Task: estimate the LAK on r²SCAN geometries result for a Zn atom (neighbours O at 1.87, 1.91 and 1.99 Å; H at 1.74 Å; nearest metal Ga at 2.84 Å; 1.74 Å from the defect) at interstitial H (charge 0; as H on metal; nearest metals Zn at 1.7 Å, Zn at 1.8 Å, In at 3.0 Å, Zn at 3.1 Å and Ga at 3.5 Å) in low-density amorphous InGaZnO4 (5.24 g/cm³) (remark: a learned potential made the glass; the structure isn't a minimum in HSE06; the isotropic part lacks core polarization; this form is never the stable one in HSE06).
Answer: ⁶⁷Zn isotropic hyperfine parameter A_iso -19.3 MHz, ⁶⁷Zn hyperfine principal value (smallest in magnitude) 5.1 MHz, principal value of A(⁶⁷Zn) with the second-largest magnitude -27.0 MHz and largest-magnitude principal value of the ⁶⁷Zn hyperfine tensor -36.1 MHz

Task: estimate the r²SCAN result for a Zn atom (neighbours O at 1.94, 1.97, 1.97 and 2.15 Å; nearest metal Ga at 2.73 Å; 2.83 Å from the defect) at an O vacancy (charge +1; the missing O was bonded to 1 In, 1 Ga and 2 Zn; nearest metals Zn at 1.8 Å, Zn at 1.9 Å, Ga at 2.3 Å, In at 2.5 Å and Zn at 2.8 Å) in a-InGaZnO (In:Ga:Zn = 1:3:6) (remark: not checked against measurements; a learned potential made the glass; the isotropic part lacks core polarization; this form is never the stable one in HSE06).
Answer: ⁶⁷Zn isotropic hyperfine parameter A_iso -5.1 MHz, ⁶⁷Zn hyperfine principal value (smallest in magnitude) -2.6 MHz, principal value of A(⁶⁷Zn) with the second-largest magnitude -5.9 MHz and largest-magnitude principal value of the ⁶⁷Zn hyperfine tensor -6.8 MHz